Computed values

formula & space group & theory & result \\
\hline
HfTl₂Sb₂O₆ & C2/m, no. 12 & hybrid DFT (HSE06) & theoretical direct band gap 1.82 eV; theoretical band gap in the presence of spin-orbit coupling 1.25 eV; theoretical min. direct gap (incl. SOC) 1.73 eV \\
barium copper scandium selenide BaCuScSe₃ & P2₁/m, no. 11 & r2SCAN+rVV10 & hull distance 27 meV per atom; cohesive energy of the solid 4.84 eV per atom; D_calc 5.41 g/cc \\
plutonium antimonide PuSb & Fm3̄m, no. 225 & r2SCAN+rVV10 & C11 150 GPa; C12 8.7 GPa; C44 16.5 GPa \\
AgTe₂Se & R3m, no. 160 & r2SCAN+rVV10 & Se 4p PDOS per atom integrated over occupied states 4.5; occupied Se 4p band center relative to the Fermi level -3.50 eV \\
Ni2CoS6 & C2/m & r2SCAN+rVV10 & net magnetization 0.00 μ_B/atom \\
HfLi₂Fr₂Po₄ & C222, no. 21 & r2SCAN+rVV10 & Hf 5d PDOS per atom integrated over occupied states 2.8; VBM-referenced center of mass of the occupied Hf 5d partial DOS -1.76 eV; Po 6p PDOS per atom integrated over occupied states 4.8; VBM-referenced center of mass of the occupied Po 6p partial DOS -1.60 eV \\
praseodymium bismuth oxide Pr₂BiO₂ & I4/mmm, no. 139 & DFT (r2SCAN) & R(450 nm) 19 %; R(550 nm) 9 %; R(633 nm) 53 %; R(650 nm) 58 % \\
Ba-Mg-Au compound Ba₂MgAu₇ & P4̄m2, no. 115 & DFT (r2SCAN) & bulk resistivity times mean free path along the axis where the product is largest 18.7 ×10⁻¹⁶ Ω m² \\
Ni-Cu-Ga compound Ni₅CuGa₄ & P4/mmm, no. 123 & DFT (r2SCAN) & electric field gradient (EFG) V_zz at copper nuclei 1.31 ×10²¹ V/m²; η_Q(Cu) 0.00; magnitude of C_Q(Cu) 6.96 MHz; position of the highest-frequency peak in the copper NQR spectrum 3.48 MHz \\
manganese nickel copper antimonide Mn₂NiCuSb₂ & R3m, no. 160 & DFT (r2SCAN) & Mn-projected spin moment magnitude from a calculation with spin-orbit coupling 4.07 μB; Ni-projected spin moment magnitude from a calculation with spin-orbit coupling 0.33 μB; net spin magnetisation including spin-orbit coupling 9.01 μB per formula unit \\
CoSiF₆ & R3̄, no. 148 & r2SCAN+U & C15 -14.7 GPa \\
silver palladium iridium oxide Ag₃Pd₃IrO₈ & C2/m, no. 12 & DFT (r2SCAN) & mean atoms-in-molecules (AIM) charge on Ag 0.68 e; mean atoms-in-molecules (AIM) charge on Pd 1.11 e; mean atoms-in-molecules (AIM) charge on Ir 1.93 e; mean atoms-in-molecules (AIM) charge on O -0.91 e \\
Ti2PdPtAl2 & P-6m2 & DFT (r2SCAN) & B_0 158 GPa \\
Ca-Mg-Zn compound CaMg₂Zn₆ & Immm, no. 71 & DFT (r2SCAN) & width of the hyperbolic frequency range 0.00 eV; average imaginary part of the interband relative permittivity (800–2500 nm) 51 \\
calcium rhodium germanide Ca₂RhGe₂ & P4/mbm, no. 127 & DFT (r2SCAN) & average imaginary part of the interband relative permittivity (800–2500 nm) 17 \\
Sc-Zr compound Sc₄Zr & I4/m, no. 87 & DFT (r2SCAN) & ΔH_f 0.07 eV per atom \\